C2H5 on (0001)-oriented ruthenium with a preadsorbed MeCp density of 1.9 × 10¹⁴ cm⁻², 1.59 nm² cell by RPBE//rev-vdW-DF2 (remark: the same calculation in rev-vdW-DF2 missed its lab check on clean surfaces; the clean surface's cell may differ in width) -> E_ads − E_ads(clean surface), positive if weaker 0.26 eV